amorphous InGaZnO<sub>4</sub> with a low mass density of 5.53 g cm⁻³, In atom (bonded to 5 O; 1.96 Å from the defect) at an O vacancy (charge +2; the missing O was bonded to 2 In and 2 Zn; nearest metals In at 2.0 Å, Zn at 2.5 Å, In at 2.6 Å, Zn at 3.1 Å and Zn at 3.3 Å)
functional: DFT-r2SCAN
remark: not checked against measurements; a learned potential made the glass; includes a lasting rearrangement of the glass; without the cell's charged background, about 0.2 eV higher per unit of positive charge; with the core hole its sign may differ
initial-state In 1s binding-energy shift (relative to its element's mean in the defect-free film): 0.61 eV
initial-state In 1s binding-energy shift (relative to the same atom without the defect): 0.26 eV

WCl<sub>6</sub> on amorphous SiO<sub>2</sub> with 4.1 OH/nm², coverage 0.69 × 10¹⁴ cm⁻², molecular state
functional: HSE06-D3//r²SCAN+rVV10
remark: the same calculation in r2SCAN+rVV10 missed its lab check; one small patch, and a learned potential made the glass; the surface is metastable, as it has a lower form
adsorption energy (negative if bound): -1.03 eV